Task: estimate the PBE result for Ta3ReRu2 in P-3m1.
Answer: density 15.98 g cm⁻³, energy above the convex hull of competing phases 12 meV atom⁻¹, cohesive energy of the solid 7.96 eV atom⁻¹ and total DOS at the Fermi energy 1.11 per eV per atom

Task: estimate the r2SCAN+rVV10 result for RbAg2SbTe4 in No. 121.
Answer: magnetization M 0.00 Bohr magnetons per atom

Q: What does DD-r2SCANH with spin-orbit coupling give for CdSnSBr2 in No. 63?
A: The excess of the smallest direct bandgap over the fundamental bandgap at the DD-r2SCANH level is 0.10 eV.

Q: What does r²SCAN give for CsAuO in I4/mmm?
A: The magnetization M is 0.00 Bohr magnetons per atom.

Task: estimate the HSE06 result for Tl2SBr6 in Fm-3m.
Answer: theoretical Eg^dir 2.16 eV

Q: What does r²SCAN give for OsAsTe in No. 14?
A: The density is 10.83 g cm⁻³ and the cohesive energy of the solid is 4.55 eV atom⁻¹.
When OsAsTe (P21/c) is measured, the density is 10.99 g/cm³ (arsenopyrite type, 298 K, X-ray density).

Task: estimate the optB86b-vdW result for PbSnBr4 in No. 31.
Answer: magnetization M 0.00 Bohr magnetons per atom

Q: What does PBE give for NpRh2Al2 in No. 139?
A: The largest atom-resolved magnetic moment is 3.67 Bohr magnetons, the spontaneous magnetization is 0.00 T, the unsigned degree of spin polarisation at EF is 0.0 % and the ferromagnetic stabilization energy relative to the lowest competing magnetic order is -36.3 meV per magnetic atom.

Task: estimate the r²SCAN result for HfMnPt2 in No. 225.
Answer: ΔHf -0.92 eV atom⁻¹

Q: What does r2SCAN+rVV10 give for CsCoCrSe3 in Cmcm?
A: The density is 5.28 g cm⁻³, the cohesive energy of the solid is 3.78 eV atom⁻¹ and the total DOS at the Fermi energy is 0.245 per eV per atom.

Q: What does DD-RSH-CAM with spin-orbit coupling give for CsLuO2 in P63/mmc?
A: The theoretical DD-RSH-CAM Eg(min. direct) − Eg(fundamental) is 0.39 eV.

Q: What does r²SCAN give for LiTi4CuAs2 in No. 140 (remark: the magnetic order is undecided)?
A: The magnetization M is 0.00 Bohr magnetons per atom.

Q: What does r2SCAN+rVV10 give for Na3LaBi2 in P-3m1?
A: The ΔHf is -0.73 eV atom⁻¹.

Q: What does r²SCAN give for LuPdTe in F-43m?
A: The density is 9.61 g cm⁻³, the energy above the convex hull of competing phases is 394 meV atom⁻¹, the cohesive energy of the solid is 4.45 eV atom⁻¹ and the total DOS at the Fermi energy is 0.63 per eV per atom.

Task: estimate the r²SCAN result for RbMnPdF6 in No. 119.
Answer: density 4.34 g cm⁻³, energy above the convex hull of competing phases 66 meV atom⁻¹, cohesive energy of the solid 3.91 eV atom⁻¹ and total DOS at the Fermi energy 0.03 per eV per atom

Q: What does r²SCAN give for MgRh2H5 in No. 107?
A: The magnetization M is 0.00 Bohr magnetons per atom.

Q: What does r2SCAN+rVV10 give for TlCuS in P213?
A: The ΔHf is -0.34 eV atom⁻¹.
In the lab, TlCuS (phase not stated) shows a formation enthalpy of -82.1 kJ/mol (298 K, EMF).

Task: estimate the r2SCAN+rVV10 result for La2PCl3 in No. 224.
Answer: mean atomic volume 27.0 A^3/atom

Q: What does r²SCAN give for B3 MgTe?
A: The density is 3.73 g cm⁻³, the energy above the convex hull of competing phases is -525 meV atom⁻¹ and the cohesive energy of the solid is 3.05 eV atom⁻¹.
In the lab, MgTe (hexagonal, P63mc) shows a density of 3.86 g/cm³. In the lab, MgTe (phase not stated) shows a cohesive energy of 2.86 eV per atom (heats of formation).

Task: estimate the r²SCAN result for Cs2NaCmCl6 in No. 225.
Answer: mean atomic volume 32.1 A^3/atom

Q: What does HSEsol give for Li2BeCl4 in I-42m?
A: The theoretical band gap is 7.53 eV.

Q: What does PBE give for Fe2VAl in No. 225?
A: The density is 6.79 g cm⁻³, the energy above the convex hull of competing phases is -195 meV atom⁻¹, the cohesive energy of the solid is 5.09 eV atom⁻¹ and the total DOS at the Fermi energy is 0.06 per eV per atom.

Q: What does r²SCAN give for IrPb2 in Fm-3m?
A: The bulk modulus is 97 GPa.

Q: What does r²SCAN give for Ag3AsS4 in No. 31?
A: The ΔHf is -0.15 eV atom⁻¹.

Q: What does r²SCAN give for Tl2CaO4 in No. 63?
A: The ΔHf is -1.49 eV atom⁻¹.

Task: estimate the HSE06 result for AgTaCl6 in No. 148.
Answer: theoretical Eg^dir 3.16 eV

Q: What does r2SCAN+U give for Lu2CoCrO6 in No. 14?
A: The mean atomic volume is 10.3 A^3/atom.

Task: estimate the r²SCAN result for LiAgSnF6 in P-31c.
Answer: mean atomic volume 13.2 A^3/atom

Task: estimate the r²SCAN result for Tb3Mg11Ru2 in P-3m1.
Answer: density 4.24 g cm⁻³, energy above the convex hull of competing phases 161 meV atom⁻¹ and total DOS at the Fermi energy 0.53 per eV per atom

Q: What does r²SCAN give for CsAu(SeO4)2 in C2/m?
A: The density is 4.99 g cm⁻³, the energy above the convex hull of competing phases is -19 meV atom⁻¹ and the cohesive energy of the solid is 3.45 eV atom⁻¹.

Task: estimate the PBE result for ZrIr3B in No. 221.
Answer: magnetization M 0.00 Bohr magnetons per atom

Q: What does r2SCAN+rVV10 give for (ClO2F)(ClF3) in No. 1?
A: The ΔHf is -0.51 eV atom⁻¹.